First-principles data

compound	symmetry	functional	K0 [GPa]
ordered Cs₀.₅Na₀.₅MgSb₀.₇₅As₀.₂₅	I4mm	HISS	19